Computed values

[r²SCAN] tetragonal SrEuAg₄Sn₄ [P4mm]: net spin moment = 0.70 μ_B/atom
[LDA] rhombohedral KReBr₆ [R3̄], -2% equibiaxial strain in (0001): net spin moment = 0.25 μ_B/atom
[LDA] trigonal Ta₂Re₂Se₅Te₃ [P3m1]: net spin moment = 0.00 μ_B/atom
[r²SCAN] tetragonal LiSr₂RuO₆ [I4/m]: net spin moment = 0.10 μ_B/atom
[BEEF-vdW] WCo3 [R-3m]: net spin moment = 0.23 μ_B/atom
[HSE06] NpAsSe [P4/nmm]: net spin moment = 1.29 μ_B/atom
[PBEsol] TiCoPtAl [F-43m], -2.4% uniaxial strain along [001]: net spin moment = 0.36 μ_B/atom
[LDA] ScIrFeB2 [I-4m2]: net spin moment = 0.34 μ_B/atom
[r²SCAN] monoclinic MnPd₄Pt [C2/m], biaxially strained by +3% in the (001) plane, cell otherwise fixed: net spin moment = 0.00 μ_B/atom
[r²SCAN] rhombohedral Zr₂VAl₃ [R3̄m], ↑↓↑↓ spin stacking of (101̄1) planes: net spin moment = 0.00 μ_B/atom
[r²SCAN] trigonal KMnVF₆ [P312], -2% equibiaxial strain in (0001): net spin moment = 0.78 μ_B/atom
[BEEF-vdW] trigonal AgCo₄Ni₃ [P3m1], -2.25% equibiaxial strain in (0001): net spin moment = 1.05 μ_B/atom
[SCAN] Co4N [Pm-3m], at 16 GPa: net spin moment = 1.31 μ_B/atom
[r²SCAN] orthorhombic VO₂ [Cmcm], +2.25% equibiaxial strain in (001): net spin moment = 0.33 μ_B/atom
[LDA] orthorhombic Co₃Cu₃Al₂ [Amm2], +1.5% equibiaxial strain in (001): net spin moment = 0.28 μ_B/atom
[PBEsol] MnCoNi14 [Amm2], -2.4% uniaxial strain along [010]: net spin moment = 0.82 μ_B/atom
[PBEsol] orthorhombic CdCoF₅ [Immm], sheared by +1.2% between the [010] and [001] axes (remark: doubtful: two programs disagree under PBEsol): net spin moment = 0.57 μ_B/atom
[PBEsol+SOC] SmPt2Zn2 [P4/mmm]: net spin moment = 1.14 μ_B/atom
[rVV10] MnPt2Al [Cmmm], +1% biaxial strain in the (010) plane (remark: not the ground state): net spin moment = 1.05 μ_B/atom
[rMS-RPBEl] triclinic CuV₂O₆ [P1̄], -1.6% equibiaxial strain in (001): net spin moment = 0.11 μ_B/atom
[PBEsol] monoclinic Tl₂CuMnCl₆ [C2/m], uud spin arrangement: net spin moment = 0.13 μ_B/atom
[r²SCAN] tetragonal HfZrIr₂Co₂Pb₂ [P4̄m2] (remark: doubtful: it relaxed to a cell whose proportions differ from the given one's by over 8%): net spin moment = 0.50 μ_B/atom
[LDA] orthorhombic Fe₃Ni [Immm]: net spin moment = 2.05 μ_B/atom
[BEEF-vdW] orthorhombic CaMn₂O₃ [Cmmm], keeping the CaCu₂O₃ lattice: net spin moment = 1.12 μ_B/atom